Q: What does ωB97M-V//ωB97X-D3(BJ) give for the gas-phase ion-pair formation e⁻ + GaMe3(OH2) → GaMe3⁻ + H2O⁺ + e⁻ (remark: not checked against measurements)?
A: The thermochemical threshold at 0 K is 13.06 eV.

Q: What does transition-state theory on PBEsol with r2SCAN+rVV10's prefactor give for a single Ru adatom on one pseudomorphic layer of Au grown on W(110) (remark: not checked against measurements; the added element's arrangement is assumed)?
A: The rate constant k_hop(25 °C) per path, easiest direction is 2900 s⁻¹, the rate constant k_hop(100 °C) per path, easiest direction is 180000 s⁻¹, the rate constant k_hop(250 °C) per path, easiest direction is 2e+07 s⁻¹ and the rate constant k_hop(400 °C) per path, easiest direction is 2.8e+08 s⁻¹.

Task: estimate the r2SCAN+rVV10 result for a Sb_In center in zinc-blende InP (F4̄3m).
Answer: no. of unpaired electrons for defect charge +2 0.0, no. of unpaired electrons for defect charge +1 1, no. of unpaired electrons for defect charge 0 0.0 and local magnetic moment on the Sb atom in charge state +1, within its PAW sphere 0.10 μ_B

Q: What does rev-vdW-DF2 give for the reaction CHCHC(C(C)(CH))CHCHC* → CHCHCCHCHC* + CHCC* on Ru(10-11) (remark: not checked against measurements)?
A: The reaction energy for separately adsorbed reactants and products is -0.60 eV.